Calculated properties

1. FePt9Zn2 (space group P4/mmm): DFT-r2SCAN field gradient Vzz (Fe) 0.50 ×10²¹ V/m², field gradient's asymmetry (Fe) 0.00, field gradient Vzz (Zn) 0.14 ×10²¹ V/m², field gradient's asymmetry (Zn) 0.00, quadrupole coupling size (Zn) 0.402 MHz, highest NQR line (Zn) 0.121 MHz
2. C10H12CdN10O4S2 (space group P21/c): r²SCAN+rVV10 nearest neighbours (O–H) 1.02 Å, nearest neighbours (C–H) 1.08 Å, nearest neighbours (C–N) 1.17 Å, nearest neighbours (C–O) 1.23 Å, nearest neighbours (N–N) 1.29 Å, nearest neighbours (C–S) 1.63 Å
3. Ag<sub>3</sub>Zn<sub>5</sub> (space group Cmmm): DFT-r2SCAN (remark: metallic, and in good metals electrons carry most of the heat) electronic thermal conductivity by Wiedemann Franz at 300 K 120 W/(m K), bulk over shear modulus 4.69, longitudinal sound speed 3.87 km/s, transverse sound speed 1.58 km/s, mean sound speed 1.79 km/s, Debye temperature 215 K, minimum lattice thermal conductivity 0.64 W/(m K)
4. Ta<sub>2</sub>RhAu (space group I4/mmm): DFT-r2SCAN electrons per atom (filled shells, Ta 5d) 4.0, band centre from the Fermi level (filled shells, Ta 5d) -2.54 eV, electrons per atom (filled shells, Rh 4d) 8.3, band centre from the Fermi level (filled shells, Rh 4d) -3.02 eV, electrons per atom (filled shells, Au 5d) 9.4, band centre from the Fermi level (filled shells, Au 5d) -5.98 eV
5. Ti<sub>5</sub>Ta<sub>2</sub>Nb<sub>5</sub> (space group C2/m): DFT-r2SCAN states at the Fermi level per eV per atom of its element (Ti 3d) 1.29, states at the Fermi level per eV per atom of its element (Ta 5d) 0.97, states at the Fermi level per eV per atom of its element (Nb 4d) 1.03
6. Cs<sub>2</sub>Ca(CO<sub>3</sub>)<sub>2</sub> (space group R-3m): r²SCAN shifted to the HSE06 gap onset of direct absorption at 1 per μm 7.15 eV, calculated onset above band gap 0.91 eV, onset of direct absorption at 10 per μm 7.93 eV, direct absorption at 589 nm 0.00 per μm, efficiency of an ideal solar cell 0.5 μm thick by direct absorption 0.0 %
7. Sr2Cu3ZnAl4 (space group P-4m2): DFT-r2SCAN electrons per atom (filled shells, Cu 3d) 9.7, band centre from the Fermi level (filled shells, Cu 3d) -3.28 eV, electrons per atom (filled shells, Zn 3d) 9.9, band centre from the Fermi level (filled shells, Zn 3d) -7.51 eV, electrons per atom (filled shells, Al 3p) 2.7, band centre from the Fermi level (filled shells, Al 3p) -2.30 eV
8. V<sub>2</sub>RhIr (space group Amm2): DFT-r2SCAN (remark: With all its spins parallel, the crystal lies 1.6 meV per spin above this order in r2SCAN, which is far less than in the model. So its spins don't follow the model, and none of these values can be relied on) mean spins with what they induce (V) 0.30 μB